Calculated properties

At the RPBE ΔSCF on r2SCAN+rVV10 geometries level, a surface Co atom (bonded to 9 Co, and to C and Ga of the adsorbate; 0.2 Å above the adsorbate-free surface's top heavy atom) beside intact adsorbed GaMe3 on bare Co(0001) (coverage 1.19 per nm²) (remark: its lab check passed, but had no case like this; its calibration, in a metal, may not carry over; at best metastable, as a reacted form is lower; about the mean of a spin-split line) shows a BE(Co 2p3/2) relative to the Fermi edge with single-line experimental calibration of 778.12 eV.